Computed values

crystal & symmetry & theory & remark & formation energy referenced to the P4/mmm phases of AgBiF$_4$ and AgSbF$_4$ [meV per atom] \\
\hline
Ag$_2$BiSbF$_8$ & I4/mmm, no. 139 & WC & doubtful: the cell and its end members may not have kept one structure & -0.099 \\